Task: estimate the PBE+U result for barium iron molybdenum oxide (space group P4/mmm) (P4/mmm-ordered, unlike-pair fraction 33%) (remark: doubtful: it includes the strain energy of another functional's geometry).
Answer: energy difference ΔE with respect to the Fm$\bar{3}$m ordered configuration 52.77 meV/atom

Q: What does PBE+D3 give for LiAg$_2$Sn (space group P4$_2$/mmc) (remark: doubtful: it includes the strain energy of another functional's geometry)?
A: The energy difference ΔE with respect to the Fm$\bar{3}$m ordered configuration is 82.53 meV/atom.

Q: What does EAM (force field) give for TaMo3 (space group P4/mmm)?
A: The energy difference ΔE with respect to the Fm$\bar{3}$m ordered configuration is 30.67 meV/atom.

Task: estimate the PBEsol+U result for BaCaTi2O6 (space group P4/mmm) (P4/mmm order with 67% unlike pairs) (remark: doubtful: it includes the strain energy of another functional's geometry).
Answer: energy difference ΔE with respect to the Fm$\bar{3}$m ordered configuration -7.284 meV/atom

Task: estimate the LDA result for BaPbNb$_2$O$_6$ (space group P4/mmm) (P4/mmm order with 67% unlike pairs) (remark: doubtful: it includes the strain energy of another functional's geometry).
Answer: energy difference ΔE with respect to the Fm$\bar{3}$m ordered configuration 4.024 meV/atom

Task: estimate the TPSS result for LiAg2Al (space group P4/mmm) (P4/mmm order with 33% unlike pairs) (remark: doubtful: it includes the strain energy of another functional's geometry).
Answer: energy difference ΔE with respect to the Fm$\bar{3}$m ordered configuration 69.95 meV/atom

Q: What does vdW-DF-C09 give for Li$_2$AgBi (space group P4/mmm) (P4/mmm order with 33% unlike pairs) (remark: doubtful: it includes the strain energy of another functional's geometry)?
A: The energy difference ΔE with respect to the Fm$\bar{3}$m ordered configuration is 68.84 meV/atom.

Task: estimate the LAK result for Ba$_2$ZrSnO$_6$ (space group P4/mmm) (P4/mmm order with 67% unlike pairs) (remark: doubtful: it includes the strain energy of another functional's geometry).
Answer: energy difference ΔE with respect to the Fm$\bar{3}$m ordered configuration 7.354 meV/atom

Q: What does revPBE give for Ca$_2$TiSiO$_6$ (space group P4/mmm) (P4/mmm order with 33% unlike pairs) (remark: doubtful: it includes the strain energy of another functional's geometry)?
A: The energy difference ΔE with respect to the Fm$\bar{3}$m ordered configuration is 52.61 meV/atom.

Q: What does PBE give for Ru$_2$CoSn (space group P4$_2$/mmc) (remark: doubtful: it includes the strain energy of another functional's geometry)?
A: The energy difference ΔE with respect to the Fm$\bar{3}$m ordered configuration is 51.94 meV/atom.

Task: estimate the PBEsol result for BiInH6 (space group P4/mmm) (P4/mmm order with 33% unlike pairs).
Answer: energy difference ΔE with respect to the Fm$\bar{3}$m ordered configuration 11.13 meV/atom

Task: estimate the PET-OMat-S (machine-learned potential) result for BaPbSn$_2$O$_6$ (space group P4/mmm) (P4/mmm order with 33% unlike pairs).
Answer: energy difference ΔE with respect to the Fm$\bar{3}$m ordered configuration 1.303 meV/atom